Calculated properties

1. the gas-phase dissociation Ti(OMe)4(OH2)⁻ (in loosely held pieces) → Ti(OMe)4⁻ + H2O: ωB97M-V//ωB97X-D3(BJ) (remark: not checked against measurements) E_diss at 0 K 0.52 eV
2. gas-phase dissociation InF3(PMe3)⁺ (in loosely held pieces) → InF2(PMe3)⁺ + F: ωB97M-V//ωB97X-D3(BJ) (remark: not checked against measurements) E_diss at 0 K 2.45 eV